First-principles data

Calculations on gaseous SiMe2I2 (name: diiododimethylsilane) with binary-encounter-Bethe (BEB) theory on Hartree-Fock orbitals with an ωB97M-V threshold (remark: not checked against measurements) yield a total electron-impact ionization cross section at 10 eV of 0.201 Å², a total electron-impact ionization cross section at 12 eV of 1.64 Å², a total electron-impact ionization cross section at 15 eV of 4.56 Å², a total electron-impact ionization cross section at 20 eV of 9.22 Å², a total electron-impact ionization cross section at 30 eV of 14.9 Å² and a total electron-impact ionization cross section at 50 eV of 18.7 Å².

Calculations on gaseous CHClI (name: chloroiodomethyl radical) with binary-encounter-Bethe (BEB) theory on Hartree-Fock orbitals with an ωB97M-V threshold (remark: not checked against measurements) yield a total electron-impact ionization cross section at 10 eV of 0.238 Å², a total electron-impact ionization cross section at 12 eV of 0.884 Å², a total electron-impact ionization cross section at 15 eV of 2.39 Å², a total electron-impact ionization cross section at 20 eV of 4.87 Å², a total electron-impact ionization cross section at 30 eV of 7.99 Å² and a total electron-impact ionization cross section at 50 eV of 10.2 Å².

Calculations on gaseous RhBr(CO) (name: bromo(carbonyl)rhodium) with binary-encounter-Bethe (BEB) theory on Hartree-Fock orbitals with an ωB97M-V threshold (remark: not checked against measurements; Hartree-Fock's electronic state may differ from DFT's) yield a total electron-impact ionization cross section at 10 eV of 0.327 Å², a total electron-impact ionization cross section at 12 eV of 1.27 Å², a total electron-impact ionization cross section at 15 eV of 2.92 Å², a total electron-impact ionization cross section at 20 eV of 5.41 Å², a total electron-impact ionization cross section at 30 eV of 8.82 Å² and a total electron-impact ionization cross section at 50 eV of 11.4 Å².

With binary-encounter-Bethe (BEB) theory on Hartree-Fock orbitals with an ωB97M-V threshold, we obtain for gaseous ZrF3 (name: zirconium trifluoride) (remark: not checked against measurements; Hartree-Fock's electronic state may differ from DFT's) a total electron-impact ionization cross section at 10 eV of 0.208 Å², a total electron-impact ionization cross section at 12 eV of 0.422 Å², a total electron-impact ionization cross section at 15 eV of 0.679 Å², a total electron-impact ionization cross section at 20 eV of 1.42 Å², a total electron-impact ionization cross section at 30 eV of 3.32 Å² and a total electron-impact ionization cross section at 50 eV of 5.25 Å².

With binary-encounter-Bethe (BEB) theory on Hartree-Fock orbitals with an ωB97M-V threshold, we obtain for gaseous In(NHMe)3 (name: tris(methylamido)indium) (remark: not checked against measurements) a total electron-impact ionization cross section at 10 eV of 0.683 Å², a total electron-impact ionization cross section at 12 eV of 1.62 Å², a total electron-impact ionization cross section at 15 eV of 3.39 Å², a total electron-impact ionization cross section at 20 eV of 7.43 Å², a total electron-impact ionization cross section at 30 eV of 13.4 Å² and a total electron-impact ionization cross section at 50 eV of 18.7 Å².

With binary-encounter-Bethe (BEB) theory on Hartree-Fock orbitals with an ωB97M-V threshold, we obtain for gaseous B(SiMe3)Cl2 (name: dichloro(trimethylsilyl)borane) (remark: not checked against measurements) a total electron-impact ionization cross section at 10 eV of 0.0468 Å², a total electron-impact ionization cross section at 12 eV of 0.384 Å², a total electron-impact ionization cross section at 15 eV of 2.01 Å², a total electron-impact ionization cross section at 20 eV of 6.69 Å², a total electron-impact ionization cross section at 30 eV of 13.3 Å² and a total electron-impact ionization cross section at 50 eV of 18.5 Å².

With binary-encounter-Bethe (BEB) theory on Hartree-Fock orbitals with an ωB97M-V threshold, we obtain for gaseous Ge(OH)(dmamp) (name: (1-dimethylamino-2-methyl-2-propoxo)(hydroxo)germanium) (remark: not checked against measurements) a total electron-impact ionization cross section at 10 eV of 0.404 Å², a total electron-impact ionization cross section at 12 eV of 0.966 Å², a total electron-impact ionization cross section at 15 eV of 2.65 Å², a total electron-impact ionization cross section at 20 eV of 7.36 Å², a total electron-impact ionization cross section at 30 eV of 15.0 Å² and a total electron-impact ionization cross section at 50 eV of 21.7 Å².

Calculations on gaseous AsH2(SMe) (name: (methanethiolato)arsine) with binary-encounter-Bethe (BEB) theory on Hartree-Fock orbitals with an ωB97M-V threshold (remark: not checked against measurements) yield a total electron-impact ionization cross section at 10 eV of 0.219 Å², a total electron-impact ionization cross section at 12 eV of 1.04 Å², a total electron-impact ionization cross section at 15 eV of 2.62 Å², a total electron-impact ionization cross section at 20 eV of 5.36 Å², a total electron-impact ionization cross section at 30 eV of 8.88 Å² and a total electron-impact ionization cross section at 50 eV of 11.3 Å².

With binary-encounter-Bethe (BEB) theory on Hartree-Fock orbitals with an ωB97M-V threshold, we obtain for gaseous FeI2(CO)3 (name: tricarbonyldiiodoiron) (remark: not checked against measurements; Hartree-Fock's electronic state may differ from DFT's; a ground state's spin is unsure) a total electron-impact ionization cross section at 10 eV of 0.613 Å², a total electron-impact ionization cross section at 12 eV of 2.58 Å², a total electron-impact ionization cross section at 15 eV of 5.56 Å², a total electron-impact ionization cross section at 20 eV of 9.31 Å², a total electron-impact ionization cross section at 30 eV of 15.0 Å² and a total electron-impact ionization cross section at 50 eV of 19.4 Å².

Calculations on gaseous IrH(CO)2 (name: dicarbonylhydridoiridium) with binary-encounter-Bethe (BEB) theory on Hartree-Fock orbitals with an ωB97M-V threshold (remark: not checked against measurements; Hartree-Fock's electronic state may differ from DFT's) yield a total electron-impact ionization cross section at 10 eV of 0.263 Å², a total electron-impact ionization cross section at 12 eV of 0.942 Å², a total electron-impact ionization cross section at 15 eV of 2.17 Å², a total electron-impact ionization cross section at 20 eV of 4.26 Å², a total electron-impact ionization cross section at 30 eV of 7.80 Å² and a total electron-impact ionization cross section at 50 eV of 10.8 Å².

Calculations on gaseous GeCl2(OH2) (name: aquadichlorogermanium) with binary-encounter-Bethe (BEB) theory on Hartree-Fock orbitals with an ωB97M-V threshold (remark: not checked against measurements) yield a total electron-impact ionization cross section at 10 eV of 0.0171 Å², a total electron-impact ionization cross section at 12 eV of 0.396 Å², a total electron-impact ionization cross section at 15 eV of 1.91 Å², a total electron-impact ionization cross section at 20 eV of 4.66 Å², a total electron-impact ionization cross section at 30 eV of 8.38 Å² and a total electron-impact ionization cross section at 50 eV of 11.3 Å².

With binary-encounter-Bethe (BEB) theory on Hartree-Fock orbitals with an ωB97M-V threshold, we obtain for gaseous WOCl (name: chlorooxotungsten) (remark: not checked against measurements; Hartree-Fock's electronic state may differ from DFT's) a total electron-impact ionization cross section at 10 eV of 0.0793 Å², a total electron-impact ionization cross section at 12 eV of 0.319 Å², a total electron-impact ionization cross section at 15 eV of 1.20 Å², a total electron-impact ionization cross section at 20 eV of 3.30 Å², a total electron-impact ionization cross section at 30 eV of 6.03 Å² and a total electron-impact ionization cross section at 50 eV of 8.21 Å².

Calculations on gaseous MoCl5(AsH3) (name: (arsine)pentachloromolybdenum) with binary-encounter-Bethe (BEB) theory on Hartree-Fock orbitals with an ωB97M-V threshold (remark: not checked against measurements; its ionization threshold is unsure; Hartree-Fock's electronic state may differ from DFT's) yield a total electron-impact ionization cross section at 10 eV of 0.0902 Å², a total electron-impact ionization cross section at 12 eV of 0.383 Å², a total electron-impact ionization cross section at 15 eV of 2.64 Å², a total electron-impact ionization cross section at 20 eV of 8.49 Å², a total electron-impact ionization cross section at 30 eV of 16.3 Å² and a total electron-impact ionization cross section at 50 eV of 22.4 Å².

With binary-encounter-Bethe (BEB) theory on Hartree-Fock orbitals with an ωB97M-V threshold, we obtain for gaseous BiO (name: bismuth monoxide) (remark: not checked against measurements) a total electron-impact ionization cross section at 10 eV of 0.437 Å², a total electron-impact ionization cross section at 12 eV of 1.02 Å², a total electron-impact ionization cross section at 15 eV of 1.89 Å², a total electron-impact ionization cross section at 20 eV of 3.13 Å², a total electron-impact ionization cross section at 30 eV of 4.70 Å² and a total electron-impact ionization cross section at 50 eV of 5.69 Å².

Calculations on gaseous WO2H (name: hydridodioxotungsten) with binary-encounter-Bethe (BEB) theory on Hartree-Fock orbitals with an ωB97M-V threshold (remark: not checked against measurements; Hartree-Fock's electronic state may differ from DFT's) yield a total electron-impact ionization cross section at 10 eV of 0.0259 Å², a total electron-impact ionization cross section at 12 eV of 0.157 Å², a total electron-impact ionization cross section at 15 eV of 0.544 Å², a total electron-impact ionization cross section at 20 eV of 2.08 Å², a total electron-impact ionization cross section at 30 eV of 4.35 Å² and a total electron-impact ionization cross section at 50 eV of 6.33 Å².

Calculations on gaseous C2F3Br (name: bromotrifluoroethylene) with binary-encounter-Bethe (BEB) theory on Hartree-Fock orbitals with an ωB97M-V threshold (remark: not checked against measurements) yield a total electron-impact ionization cross section at 10 eV of 0.0226 Å², a total electron-impact ionization cross section at 12 eV of 0.266 Å², a total electron-impact ionization cross section at 15 eV of 0.972 Å², a total electron-impact ionization cross section at 20 eV of 2.33 Å², a total electron-impact ionization cross section at 30 eV of 5.03 Å² and a total electron-impact ionization cross section at 50 eV of 7.87 Å².

Calculations on gaseous AlMe2(vinyl) (name: dimethyl(vinyl)aluminium) with binary-encounter-Bethe (BEB) theory on Hartree-Fock orbitals with an ωB97M-V threshold (remark: not checked against measurements) yield a total electron-impact ionization cross section at 10 eV of 0.0338 Å², a total electron-impact ionization cross section at 12 eV of 0.657 Å², a total electron-impact ionization cross section at 15 eV of 2.07 Å², a total electron-impact ionization cross section at 20 eV of 5.42 Å², a total electron-impact ionization cross section at 30 eV of 9.96 Å² and a total electron-impact ionization cross section at 50 eV of 13.4 Å².

Calculations on gaseous V(iPr)Cl3 (name: trichloro(isopropyl)vanadium) with binary-encounter-Bethe (BEB) theory on Hartree-Fock orbitals with an ωB97M-V threshold (remark: not checked against measurements; Hartree-Fock's electronic state may differ from DFT's) yield a total electron-impact ionization cross section at 10 eV of 0.338 Å², a total electron-impact ionization cross section at 12 eV of 0.910 Å², a total electron-impact ionization cross section at 15 eV of 2.81 Å², a total electron-impact ionization cross section at 20 eV of 7.36 Å², a total electron-impact ionization cross section at 30 eV of 13.7 Å² and a total electron-impact ionization cross section at 50 eV of 19.1 Å².

Calculations on gaseous SeH(OiPr) (name: hydrido(isopropoxo)selenium) with binary-encounter-Bethe (BEB) theory on Hartree-Fock orbitals with an ωB97M-V threshold (remark: not checked against measurements) yield a total electron-impact ionization cross section at 10 eV of 0.217 Å², a total electron-impact ionization cross section at 12 eV of 0.680 Å², a total electron-impact ionization cross section at 15 eV of 1.83 Å², a total electron-impact ionization cross section at 20 eV of 4.72 Å², a total electron-impact ionization cross section at 30 eV of 9.04 Å² and a total electron-impact ionization cross section at 50 eV of 12.7 Å².

Calculations on gaseous IrO2(OH)2 (name: dihydroxodioxoiridium) with binary-encounter-Bethe (BEB) theory on Hartree-Fock orbitals with an ωB97M-V threshold (remark: not checked against measurements; its ionization threshold is unsure; Hartree-Fock's electronic state may differ from DFT's) yield a total electron-impact ionization cross section at 10 eV of 0.00642 Å², a total electron-impact ionization cross section at 12 eV of 0.109 Å², a total electron-impact ionization cross section at 15 eV of 0.482 Å², a total electron-impact ionization cross section at 20 eV of 1.96 Å², a total electron-impact ionization cross section at 30 eV of 5.11 Å² and a total electron-impact ionization cross section at 50 eV of 8.30 Å².

With binary-encounter-Bethe (BEB) theory on Hartree-Fock orbitals with an ωB97M-V threshold, we obtain for gaseous Te(OMe) (name: methoxotellurium) (remark: not checked against measurements) a total electron-impact ionization cross section at 10 eV of 0.444 Å², a total electron-impact ionization cross section at 12 eV of 1.19 Å², a total electron-impact ionization cross section at 15 eV of 2.37 Å², a total electron-impact ionization cross section at 20 eV of 4.27 Å², a total electron-impact ionization cross section at 30 eV of 6.94 Å² and a total electron-impact ionization cross section at 50 eV of 8.88 Å².

Calculations on gaseous Co(MeCp)H (name: hydrido(methylcyclopentadienyl)cobalt) with binary-encounter-Bethe (BEB) theory on Hartree-Fock orbitals with an ωB97M-V threshold (remark: not checked against measurements; its ionization threshold is unsure; Hartree-Fock's electronic state may differ from DFT's) yield a total electron-impact ionization cross section at 10 eV of 0.441 Å², a total electron-impact ionization cross section at 12 eV of 1.37 Å², a total electron-impact ionization cross section at 15 eV of 2.83 Å², a total electron-impact ionization cross section at 20 eV of 6.04 Å², a total electron-impact ionization cross section at 30 eV of 10.9 Å² and a total electron-impact ionization cross section at 50 eV of 15.1 Å².

With binary-encounter-Bethe (BEB) theory on Hartree-Fock orbitals with an ωB97M-V threshold, we obtain for gaseous GeH2 (name: germylene) (remark: not checked against measurements) a total electron-impact ionization cross section at 10 eV of 0.135 Å², a total electron-impact ionization cross section at 12 eV of 0.655 Å², a total electron-impact ionization cross section at 15 eV of 1.68 Å², a total electron-impact ionization cross section at 20 eV of 2.93 Å², a total electron-impact ionization cross section at 30 eV of 4.39 Å² and a total electron-impact ionization cross section at 50 eV of 5.03 Å².

With binary-encounter-Bethe (BEB) theory on Hartree-Fock orbitals with an ωB97M-V threshold, we obtain for gaseous SeH(OtBu) (name: (tert-butoxo)hydridoselenium) (remark: not checked against measurements) a total electron-impact ionization cross section at 10 eV of 0.269 Å², a total electron-impact ionization cross section at 12 eV of 0.753 Å², a total electron-impact ionization cross section at 15 eV of 2.04 Å², a total electron-impact ionization cross section at 20 eV of 5.46 Å², a total electron-impact ionization cross section at 30 eV of 10.6 Å² and a total electron-impact ionization cross section at 50 eV of 15.0 Å².